Task: estimate the PBEsol on HSE06 geometries result for a missing oxygen atom paired with a substitutional copper impurity at the zinc site (v_{O}–Cu_{Zn}) in wurtzite zinc oxide in P63mc, No. 186 (charge +2, spin 1/2, about Cs symmetry, nucleus: Zn with 4 O at 1.95 to 1.97 Å, 3.33 Å from the atom with the most spin, mean of 2 alike).
Answer: quadrupole coupling eQVzz/h of ⁶⁷Zn -4.09 MHz and net spin on the atom (in its Voronoi cell) 0.003 electrons

Task: estimate the r2SCAN on HSE06 geometries result for N on O's site next to Si on Ga's site in InGaZnO4 in P2/m (Ga and Zn ordered in rows, charge +1, spin 1/2, on the O site with 2 Ga and 2 Zn at a mean 2.03 Å, about C1 symmetry, nucleus: Zn with 3 O at 1.97 to 2.00 Å and 1 N at 2.04 Å, 2.04 Å from the atom with the most spin).
Answer: quadrupole coupling eQVzz/h of ⁶⁷Zn -7.37 MHz and net spin on the atom (in its Voronoi cell) 0.004 electrons